Calculated properties

Sn2Pb3Si3 (space group P3m1) / PET-OMat-S (machine-learned potential) / heat of formation: 0.37 eV per atom
NdB6 (space group Pm-3m), neutral Nd vacancy, 28-atom cell / GGA-PBEsol (remark: doubtful) / average DOS within approximately ±0.4 eV of the Fermi level: 0.725 states/eV per atom
Cd3Zn2S5 (space group Cm), (010) surface, 4.0 Å film / GGA-PBE / EA: 3.74 eV
GaAlO3 (space group R3c) / GGA-PBE / mass per unit volume: 5.120 g/cm3 / mean NN distance: 1.901 angstrom / lattice constant a: 4.937 angstrom / unit cell dimension c: 13.34 angstrom / average nearest-neighbor distance around Ga (CN = 6): 2.028 angstrom
ordered InTe0.5Se0.5 (space group Cm), isolated sheet, thickness 1 layer / r2SCAN+rVV10 / electron effective mass m*: 0.19 m_0
(010) TiIrSi surface (space group Pnma), 7.7 Å thick film / DFT-LDA / average DOS within approximately ±0.2 eV of the Fermi level: 0.783 states/eV per atom
Nb3CN2 (space group Amm2) / r2SCAN meta-GGA / average DOS within approximately ±0.4 eV of the Fermi level: 0.400 states/eV per atom
Ta2Nb4N3 (space group C2/m) / GGA-PBE / mass per unit volume: 10.58 g/cm3 / mean NN distance: 2.159 angstrom / lattice constant a: 5.325 angstrom / b: 9.176 angstrom / unit cell dimension c: 4.980 angstrom / interaxial angle β in the conventional cell: 90.05 degrees
(10-10) hexagonal FeGe surface (space group P6/mmm), 10.0 Å thick film / GGA-PBE / net magnetization: 0.84 μ_B/atom
(100) VTiGe2 surface (space group Immm), 3.6 Å thick film / GGA-PBE / mean NN distance: 2.532 angstrom / z_max − z_min of the slab's atomic positions: 1.908 angstrom / minimum interatomic distance: 2.517 angstrom
(001) MnP-type NiSi surface, 11.3 Å thick film / DFT-LDA / workfunction: 4.52 eV [observed: NiSi (Pnma): work function 4.84 eV (approximate value)]
Mg2Zn2STe3 (space group Pmm2) / DFT-LDA / maximum phonon frequency at Γ (simulation cell): 349.6 cm^-1
Ti2CN (space group Cmmm) / GGA-PBEsol / mean atomic volume: 9.6 Å^3/atom
Ti9WGe6 (space group Amm2), V_Ti^0 center (site 1 of 4), 32-site supercell, all Δμ = 0 relative to the elemental phases / r2SCAN meta-GGA (remark: doubtful: it includes the strain energy of another functional's geometry) / E_f: 2.72 eV
Cu2CdSnO4 (space group P312), V_O^0 center (3-fold site), 24-atom supercell / r2SCAN meta-GGA (remark: doubtful: the average over energy may be far from the value at the Fermi level itself, and can even change the other way) / average DOS within approximately ±0.4 eV of the Fermi level: 0.123 states/eV per atom
(010) HgZn5Te6 surface (space group Cm), 6.5 Å thick film / HSE06@PBE / calculated Eg: 2.22 eV
Cr2ICl2Br3, isolated sheet / DFT-LDA (remark: doubtful) / ionisation energy: 6.19 eV
(100) ordered In0.8Ga0.2P surface (space group Imm2), 8.2 Å thick film / GGA-PBEsol / ionisation energy: 5.25 eV
CuGaS2 (space group P3m1), (11-20) surface, 5.6 Å film / DFT-LDA / ionisation energy: 5.57 eV
AgZn2 (space group P63/mmc), (10-10) surface, 4.4 Å film / GGA-PBEsol / specific surface energy: 1.03 J/m^2
HfTi2NbN4 (space group P3m1), Zr_Ti center (site 1 of 2), 1 of 8 replaced / GGA-PBE / average DOS within approximately ±0.4 eV of the Fermi level: 0.396 states/eV per atom
CrMoN2 (space group Pmm2) / DFT-LDA (remark: doubtful) / average DOS within approximately ±0.4 eV of the Fermi level: 0.612 states/eV per atom
Sn2GeSiO8 (space group P2), Al_Ge center, 1 of 4 replaced / MACE-MPA-0 (machine-learned potential) / substitution energy: -2.97 eV
Na2CdSnS4 (space group I-42m), (001) surface, 13.1 Å film / HSE06@PBE / calculated Eg: 1.59 eV
(10-10) ordered Na0.75Li0.25I surface (space group R-3m), 3.9 Å thick film / GGA-PBE / calculated smallest valence-to-conduction band gap at the same k-point: 2.996 eV
δ-AuSn (space group P63/mmc) / PW91 / average DOS within approximately ±0.2 eV of the Fermi level: 0.315 states/eV per atom / ⟨vF⟩: 11.44 10⁵ m/s
HfZrGe2O8 (space group I-4) / GGA-PBE / electron effective mass m*: 0.77 m_0
(110) ZrGeTe4 surface (space group Cmc21), 3.9 Å thick film / r2SCAN meta-GGA / specific surface energy: 0.36 J/m^2
GaAl2InO6 (space group Pm) / MACE-MPA-0 (machine-learned potential) / polycrystalline shear wave velocity: 4.069 km s⁻¹ / elastic-constant Debye temperature TD: 617.4 K
alpha-Si3N4 (space group P31c), Ge_N center (site 2 of 4), 1 of 16 replaced / revTPSS (remark: doubtful: it includes the strain energy of another functional's geometry) / substitution energy: 6.76 eV
MgHgF4 (space group Cmmm), under -0.8% of biaxial strain in the (100) plane ({110} on the underlying tetragonal axes) / PBE0@PBE / calculated largest spacing between adjacent energy levels near the Fermi level: 4.936 eV / calculated electronic gap between occupied and empty levels: 4.936 eV
(11-20) LiNbO2 surface (space group P63/mmc), 7.2 Å thick film / GGA-PBEsol / EA: 2.72 eV